formula & case & theory & remark & oxygen–hydrogen bond length [Å] & O-O bond distance [Å] & donated H-bond length (H···O) [Å] & height h above the top non-H atom of the adsorbate-free slab [Å] \\
\hline
(101) face of alpha-cristobalite SiO₂ carrying 4.9 hydroxyls per square nanometre as single silanols & O atom (in C2H6AlO3; bonded to H and O; donating an H bond to O) of the adsorbed product of the step O-AlMe2* + O3 → O-AlMe(CH2-OOOH)* (earlier: AlMe3 monomer binds at O-H and loses Me as CH4), surface concentration Γ = 0.61 nm⁻² & r²SCAN+rVV10 & the product may have lower forms & 0.98 & 1.43 & 2.18 & 0.8 \\